Formula	Symmetry	Theory	Formation energy [eV/atom]
Hf3Si3N8	R3	MACE-MPA-0 (machine-learned potential)	-1.2